DFT results

We ran r2SCAN meta-GGA on a V_Hf center in m-HfO2 (total magnetic moment 0 μB for q = 0 and 1 μB for q = -1) (remark: this method missed its lab check) and found that its ε(-/0) − E_v is 1.12 eV and its E_c − ε(-/0) is 3.47 eV.